Calculated properties

Formula, Space group, System, Theory, Remark, Ionization potential [eV]
MgLa2SnO6, R-3, "(11-20) face, thickness t = 11.4 Å", MVS, -, 6.29
SrSiV2O8, P-3, "(10-10) face, thickness t = 13.8 Å", HSE06, -, 9.36
GaAl4As2Sb3, I-4m2, "(100) face, thickness t = 8.4 Å", HSE06, -, 5.24
ZnAlAsS, R3m, "(11-20) face, thickness t = 5.9 Å", N12, -, 5.31
Pb2SeTe, I41/amd, "(100) face, thickness t = 15.7 Å", HSE06, -, 4.70
KCrO2, P63/mmc, "(11-20) face, thickness t = 7.6 Å", r2SCAN, not the ground state, 1.85
SrAuSbTe3, P21/m, "(010) surface, 8.8 Å film", HSE06, -, 4.95
KCuCl2, R-3m, "(11-20) face, thickness t = 9.7 Å", HSE06, -, 6.52
InAl2P2As, I-4m2, "(100) face, thickness t = 6.0 Å", HSE06, -, 5.79
Ca2SnSe4, Pbam, "(010) face, thickness t = 11.7 Å", TASK, -, 5.33
BeP2, P21/c, "(001) surface, 3.4 Å film", rSCAN, -, 5.67
Cs2NiBr5, I4mm, "(100) face, thickness t = 7.5 Å", vdW-DF-C09, -, 5.59